DFT results

Q: What does DFT (r2SCAN) give for C2 Cd1 O6 Rb2 (R-3m)?
A: The energy separation ΔE to the next valence band is 0.08 eV.

Task: estimate the DFT (r2SCAN) result for magnesia (R-3m).
Answer: energy separation ΔE to the next valence band 0.00 eV

Task: estimate the DFT (r2SCAN) result for F6 Ge1 Sn1 (Fm-3m).
Answer: energy separation ΔE to the next valence band 2.28 eV

Task: estimate the DFT (r2SCAN) result for Ag1 Cu1 O6 V2 (C2/c).
Answer: energy separation ΔE to the next valence band 0.00 eV

Task: estimate the DFT (r2SCAN) result for Ca1 Ge1 Se2 (P4/mmm).
Answer: energy separation ΔE to the next valence band 1.58 eV

Task: estimate the r2SCAN+rVV10 result for C<sub>10</sub>H<sub>8</sub>CdCl<sub>4</sub>N<sub>2</sub> (P2<sub>1</sub>/c).
Answer: energy separation ΔE to the next valence band 0.00 eV

Task: estimate the DFT (r2SCAN) result for Be2 Cs1 F8 Tl1 (C2/m).
Answer: energy separation ΔE to the next valence band 0.00 eV

Q: What does DFT (r2SCAN) give for PbCuAsS3 (Pmn21)?
A: The energy separation ΔE to the next valence band is 0.15 eV.